Computed values

Task: estimate the kinetic Monte Carlo on BEEF-vdW (VASP) result for O_ads on Pt(111) covered with one monolayer of Rh and then dosed with 1000 L of O2 at 400 K.
Answer: coverage of adsorbed oxygen 0.76 ML

Q: What does CCSD(T) at the basis limit give for the insertion of SiH2 into H3C-SiH3?
A: The insertion activation energy ΔE‡ is 48.15 kJ mol⁻¹, the energy of reaction is -220.13 kJ mol⁻¹ and the singlet-triplet energy gap ΔEST of the attacker is 92.14 kJ mol⁻¹.

Task: estimate the LDA (CP2K, on a learned potential's structure, mesh ang: 28, transmission mesh ang: 130) result for the O-doped Cu Σ13(320) GB (O_Cu at the open site + vacancy at the tight site).
Answer: grain boundary specific resistivity 0.685 fΩ m²

Task: estimate the r2SCAN (VASP, on a learned potential's structure, cutoff ev: 450, mesh ang: 32) result for a Σ5(210) grain boundary in Cu with S in hole 1 and S for its roomy atom.
Answer: segregation energy normalized by the number of defects -1.41 eV

Q: What does HSE06 with spin–orbit coupling give for the Sn-doped a-Ni0.50(Si,Ge)0.50/Si0.5Ge0.5 contact (sample 2, dopant on Ge site 4 in plane 3, next to 4 Si)?
A: The dopant segregation energy referenced to the bulk is -0.1 eV and the change in n-type Schottky barrier height is 0.006 eV.

Q: What does a tunnelling model on HSE06 with spin–orbit coupling give for sample 3 of the contact of amorphous Ni0.50Si0.50 on silicon with Si replaced by As at plane 2, site 1 (4 Si neighbours)?
A: The log10 of the specific contact resistance in Ω cm² is -9.22.

Q: What does r2SCAN (VASP, unrelaxed) give for the Si0.5Ge0.5/amorphous Ti0.50(Si,Ge)0.50 interface (sample 14) with Ga in place of Si at site 1 of layer 4 (neighboring atoms: 2 Ge and 2 Si)?
A: The dopant segregation energy referenced to the bulk is -0.27 eV and the change in n-type Schottky barrier height is 0.682 eV.

Q: What does kinetic Monte Carlo on BEEF-vdW (VASP) give for O_ads on Ir(111) covered with one monolayer of Rh and then dosed with 30 L of O2 at 400 K?
A: The coverage of adsorbed oxygen is 0.50 ML.

Task: estimate the HSE06 (CP2K, on relaxed structures, arrangements: 5, force limit: 0.015, mesh: 1, spin orbit: False) result for Ga moving from Si³⁺ to Si⁴⁺ across the 115° Si-O-Si linkage (no. 1) in non-crystalline SiO2 with a vacant oxygen site.
Answer: reaction energy of the hop 0.140 eV

Task: estimate the ωB97M-V (Psi4) result for the insertion of CF2 into the H3Si–SiH3 bond.
Answer: singlet-triplet energy gap ΔEST of the attacker 250.71 kJ mol⁻¹

Task: estimate the HSE06 result for B migration along Si²⁺-O-Si⁴⁺ at the Si(001)/SiO2 interface (model B, across site 21, Si-O-Si angle 150°).
Answer: E_f (relative to the atom in c-Si) 3.18 eV, reaction energy of the hop 0.340 eV and E_mig 0.6 eV

Task: estimate the HSE06 with spin–orbit coupling result for arsenic incorporated in the film on the silicon site surrounded by 7 titanium and 1 silicon atoms (site 9) in sample 1 of silicon contacted with amorphous Ti0.62Si0.38.
Answer: dopant segregation energy referenced to the bulk -1.11 eV and change in n-type Schottky barrier height -0.08 eV

Q: What does RPA (VASP, k points: 12) give for oxygen on a monolayer of Co on Ni(111) at +3% strain?
A: The adsorption energy E_ads of O at 1/4 monolayer is -2.44 eV and the adsorption energy of oxygen on increasing the coverage from 1/4 to 1/2 ML is -1.63 eV.

Q: What does HSE06 (CP2K, on relaxed structures, arrangements: 3, force limit: 0.02, spin orbit: False, test path: True) give for Si migration along the Si⁰–Ge–O path, with Ge substituting for Si³⁺, at the Si(001)/SiO2 interface (model A, entry 1, Si–Si distance 2.39 Å, Si–O–Si angle 118°)?
A: The E_mig is 1.21 eV.

Q: What does BEEF-vdW (VASP, free layers: 2, k points: 12, layers: 4) give for adsorbed oxygen on a single-layer Tc skin on Pd(111) (slab strained by +2%)?
A: The adsorption energy E_ads of O at 1/4 monolayer is -3.95 eV.

Q: What does MP2 (PySCF) give for the insertion of SiH2 into H3Si-SiH3?
A: The energy of reaction is -237.19 kJ mol⁻¹.

Q: What does a tunnelling model on r2SCAN (VASP, relaxed) give for P for Si in the film (site 3, with 3 Y and 3 Si as neighbours) at a contact of amorphous Y0.33Si0.67 on Si, sample 4?
A: The log10 of the specific contact resistance in Ω cm² is -8.77.

Task: estimate the HSE06 (CP2K, on relaxed structures) result for oxygen diffusion via the Si⁰-Si²⁺-O pathway in Si(001)/SiO2 interface model A (entry 12, d(Si-Si) = 2.33 Å, ∠Si-O-Si = 138°).
Answer: E_f (relative to the atom in c-Si) -0.44 eV

Q: What does r²SCAN give for the indium impurity at germanium site 4 (layer 1, surrounded by 3 Ti and 3 Si atoms) in wide sample 4 of the junction between Si0.5Ge0.5 and amorphous Ti0.50(Si,Ge)0.50?
A: The change in volume relative to the undoped structure is 0.297 Å^3, the residual energy after dopant removal is -0.00020 eV and the magnitude of the residual volume change after removing the dopant is 0.12 Å^3.

Q: What does LDA (CP2K, on a learned potential's structure, mesh ang: 28, transmission mesh ang: 130) give for the O-doped Mo Σ3(111) GB (substitution at the open site)?
A: The grain boundary specific resistivity is 0.874 fΩ m².

Task: estimate the r2SCAN (our DFT code, unrelaxed, cells: 4, spin orbit: False) result for Sb for Si in plane 2 (site 4, with 3 Ti and 2 Si as neighbours) at a contact of amorphous Ti0.50Si0.50 on Si, sample 11.
Answer: dopant segregation energy referenced to the bulk -1.92 eV and change in n-type Schottky barrier height -0.107 eV

Q: What does HSE06 (our DFT code, on a learned potential's structure, coarse mesh) give for a (21-30) Ru GB with O solute in interstitial void 1?
A: The segregation energy normalized by the number of defects is -2.26 eV.

Task: estimate the CCSD(T) at the basis limit result for the insertion of GeH(OH) into the H3Si–NH2 bond.
Answer: BE of the complex 52.13 kJ mol⁻¹, insertion activation energy ΔE‡ 49.42 kJ mol⁻¹ and energy of reaction -68.15 kJ mol⁻¹

Task: estimate the HSE06 with spin–orbit coupling result for sample 11 of the contact of amorphous Ti0.50Si0.50 on silicon with Si replaced by Sn at plane 3, site 1 (4 Si neighbours).
Answer: dopant segregation energy referenced to the bulk 0.15 eV and change in n-type Schottky barrier height -0.049 eV